DFT results

CoIn$_6$Sn$_2$ (No. 189); r2SCAN; magnitude of m$_s$(Co) with SOC: 0.62 μB
CuZnPtO$_4$ (No. 74); r2SCAN; magnitude of m$_s$(Cu) with SOC: 0.65 μB
Rb3Pa2USe6 (C2/m); r2SCAN+rVV10; magnitude of m$_s$(Pa) with SOC: 1.15 μB; total spin moment (SOC included): 3.51 μB per formula unit
CoRh$_5$Ir$_2$ (No. 139); r2SCAN; magnitude of m$_s$(Co) with SOC: 2.18 μB
Ba$_2$GaNpO$_6$ (No. 225); r2SCAN; magnitude of m$_s$(Np) with SOC: 1.67 μB; total spin moment (SOC included): 1.88 μB per formula unit
SrCuPuO5 (C2/c); r2SCAN; magnitude of m$_s$(Cu) with SOC: 0.28 μB; magnitude of m$_s$(Pu) with SOC: 1.34 μB; total spin moment (SOC included): 0.93 μB per formula unit
Ac$_5$Ta$_2$O$_{12}$ (No. 12); r2SCAN; magnitude of m$_s$(Ta) with SOC: 0.17 μB
Gd$_2$AlSiI$_2$ (No. 156); r2SCAN+rVV10; magnitude of m$_s$(Gd) with SOC: 7.08 μB
CsPuSnF$_6$ (No. 1); r2SCAN; magnitude of m$_s$(Pu) with SOC: 4.18 μB; total spin moment (SOC included): 4.86 μB per formula unit
Sr$_2$AgWO$_6$ (No. 12); r2SCAN; magnitude of m$_s$(Ag) with SOC: 0.41 μB
Am3N2 (P-3m1); r2SCAN+rVV10; magnitude of m$_s$(Am) with SOC: 5.63 μB; magnitude of m$_s$(N) with SOC: 0.23 μB; total spin moment (SOC included): 20.16 μB per formula unit
CsTlCuCl$_4$ (No. 11); r2SCAN+U+rVV10; magnitude of m$_s$(Cu) with SOC: 0.59 μB